CaYSe2 (space group R-3m), +4.5% biaxial strain in the (0001) plane
functional: vdW-DF2
spectral reflectance at 589 nm: 9.806 %
index of refraction at 589 nm: 1.713
imaginary refractive index (589 nm): 0.487
index of refraction at 193 nm: 1.700
imaginary refractive index (193 nm): 2.113

TiNiZn4Cd2 (space group P4/mmm)
functional: DFT-PBEsol
spectral reflectance at 589 nm: 63.35 %
index of refraction at 589 nm: 4.059
imaginary refractive index (589 nm): 4.326
index of refraction at 193 nm: 0.557
imaginary refractive index (193 nm): 2.148

Ir3CuAl4 (space group P2/m)
functional: rSCAN
spectral reflectance at 589 nm: 51.48 %
index of refraction at 589 nm: 2.852
imaginary refractive index (589 nm): 2.945
index of refraction at 193 nm: 2.001
imaginary refractive index (193 nm): 1.840

MoZnN2 (space group P6_3mc)
functional: DFT-PBEsol
spectral reflectance at 589 nm: 41.31 %
index of refraction at 589 nm: 4.202
imaginary refractive index (589 nm): 1.256
index of refraction at 193 nm: 2.241
imaginary refractive index (193 nm): 2.468

Ag3C (space group P6_322)
functional: DFT (r2SCAN)
spectral reflectance at 589 nm: 46.66 %
index of refraction at 589 nm: 2.728
imaginary refractive index (589 nm): 2.561
index of refraction at 193 nm: 1.297
imaginary refractive index (193 nm): 1.504

SnCu2Pd2 (space group C2/m), +1% biaxial strain in the (001) plane
functional: DFT (r2SCAN)
spectral reflectance at 589 nm: 57.82 %
index of refraction at 589 nm: 1.611
imaginary refractive index (589 nm): 2.909
index of refraction at 193 nm: 1.541
imaginary refractive index (193 nm): 1.732

SnZnCu2S4 (space group Ama2), +2.4% uniaxial strain along [100]
functional: DFT (r2SCAN)
spectral reflectance at 589 nm: 22.17 %
index of refraction at 589 nm: 2.631
imaginary refractive index (589 nm): 0.582
index of refraction at 193 nm: 2.488
imaginary refractive index (193 nm): 1.756
lab value: unstrained SnZnCu2S4 (I-4): refractive index = 1.912 (at 193.7 nm, 300 K, spectroscopic ellipsometry)

C2H3HgClN (space group P2_1/m)
functional: rev-vdW-DF2
spectral reflectance at 589 nm: 12.54 %
index of refraction at 589 nm: 2.082
imaginary refractive index (589 nm): 0.151
index of refraction at 193 nm: 1.664
imaginary refractive index (193 nm): 0.853